Simulation summary

Within r²SCAN+rVV10, YCa2Si5 (Amm2) is found to have a photon-energy span of the hyperbolic band of 0.00 eV, a C* of 3, a perceptual lightness L* of 76, an a* (+ red, − green) of -1, a color coordinate b* of 2 and a lowest plasma energy E_p over electric-field directions of 2.31 eV.

Within DFT-HSE06, PtPdK2Cs2C4 (P4_12_12) is found to have a calculated E_g of 2.13 eV.

Within DFT-HSE06, KN3H (P1) is found to have a heat of formation of -0.13 eV/atom.

Within DFT-HSE06, Mo4Lu2O15 (P2_1/c) is found to have a calculated E_g (direct) of 5.01 eV, a crystal density of 4.88 g cm⁻³ and an energy relative to competing phases of 21 meV/atom.

Within HSE06+D3, AsTeBr (R3m) is found to have a V/N of 27.3 Å³/atom.

Cu2Lu2O5 (Pna2_1) was studied in r²SCAN+U, where its largest site-resolved magnetic moment equals 0.67 Bohr magnetons, its saturation magnetisation μ_0M_s equals 0.00 T and its min(E_non-FM) − E_FM equals -1 meV per magnetic atom.

Ba4Pt2Si (I-42d) was studied in a learned potential, on a structure that the potential relaxed and DFT didn't, where its volume of the MLFF-optimized structure without DFT optimization equals 32.42 Å³/atom, its formation energy from a machine-learning potential on its own relaxed structure without DFT relaxation equals -0.521 eV/atom and its ML-potential decomposition energy (negative if stable, structure relaxed by the potential and not by DFT) equals 147 meV/atom.

Within r²SCAN+U, MgCoMnF6 (P42nm) is found to have a heat of formation of -3.05 eV/atom.